B2GP-PLYP-D3(BJ)//ωB97X-D3(BJ) predicts that the gas-phase dissociative electron attachment e⁻ + SbOBr2 → SbOBr⁻ + Br (remark: not checked against measurements) has a 0 K thermochemical threshold energy of -0.96 eV.

DFT-LDA gives perovskite-phase BaTiO3 with Sn occupying 5 of the Ti sites in 8 formula units (one quasi-random cell, stress-free, space group Amm2, pseudocubic axes a ≤ b ≤ c, single domain at 0 K and fixed strain) (remark: the same calculation in r2SCAN+rVV10 missed its lab check) an average static permittivity ⟨εs⟩ of 26.8, a static εr (E ∥ a) of 27.9, an εb(0) of 26.3 and a static permittivity parallel to the c axis of 26.3.

r2SCAN+rVV10 gives a pseudomorphic Ta film on Au(110) (remark: this method missed its lab check on wetting) a formation energy per atom of monolayer 1 relative to the unstrained bulk metal (negative = wetting) of 1.41 eV, a ΔEf (ML 2) per atom vs. unstrained bulk metal of 0.02 eV, a ΔEf (ML 3) per atom vs. unstrained bulk metal of 0.08 eV, a γ(1 ML/substrate) − γ(bare substrate), with μ_metal = E_bulk of 1.90 J/m2, a cohesive energy per atom of the first monolayer on the substrate, including film–substrate bonding, vs. free atoms (positive = bound) of 6.89 eV and a subsurface burial energy of the first monolayer, per atom (negative if burial is favored) of -1.24 eV.

r2SCAN+rVV10 gives an isolated slab with 8 metal-atom layers built from bulk P21/c Hf0.5Zr0.5O2 in the (110) orientation (Hf and Zr in alternate planes, at -1.5% biaxial strain, bare) (remark: not checked against measurements) an interlayer spacing between cation layers 1 and 2 (numbered from the surface with the higher vacuum level) of 1.304 Å, an interlayer spacing between cation layers 2 and 3 (numbered from the surface with the higher vacuum level) of 2.261 Å, an interlayer spacing between cation layers 3 and 4 (numbered from the surface with the higher vacuum level) of 1.472 Å, an interlayer spacing between cation layers 4 and 5 (numbered from the surface with the higher vacuum level) of 2.167 Å, an interlayer spacing between cation layers 5 and 6 (numbered from the surface with the higher vacuum level) of 1.469 Å and an interlayer spacing between cation layers 6 and 7 (numbered from the surface with the higher vacuum level) of 2.257 Å.

HSE06 on r2SCAN+rVV10 geometries predicts that wurtzite AlN alloyed with Mg and Ta at 25% and 12.5% of the cation sites, respectively ((0001) film at 0% biaxial strain, one quasi-random Al30Mg12Ta6N48 cell) (remark: this method missed its lab check) has a calculated energy gap (counting any defect levels) of 2.75 eV.

r2SCAN+rVV10 predicts that rutile TiO2 ((101) film clamped to the lattice of IrO2, space group P21/c) (remark: not checked against measurements) has a strain-induced energy change ΔE from the zero-stress state of 9.0 meV per formula unit, an average in-plane stress σ_avg (> 0 for tension) of -3.2 GPa, an in-plane strain imposed via the basal lattice parameter (positive = tensile) of -2.40 % and an in-plane epitaxial strain applied through c (positive for tension) of 7.12 %.

RPBE predicts that B in an interstitial site at the Si-terminated CoSi2(111)–Ru(0001) coincidence boundary (one solute atom per 0.86 nm², matched at 7:13 surface cells, rotated by 5.2°, Ru strained by 2% and 2%) (remark: the same calculation in r2SCAN missed its lab check; an idealized interface, with no sites tried inside the Ru; the conductor would break within itself first) has a Rice-Wang change in work of separation per solute atom, solute on the Ru fracture surface (negative if embrittling) of 0.04 eV.

PBEsol ΔSCF on r2SCAN geometries predicts that a pair made of a missing nitrogen atom and substitutional phosphorus on the nitrogen site (v_N–P_N) in wurtzite GaN (P63mc) (charge +3, atom: N with 4 Ga at 1.88 to 2.03 Å, 3.2 Å from the defect) (remark: such values missed their lab check) has a N 1s XPS chemical shift relative to the defect-free host of 1.26 eV.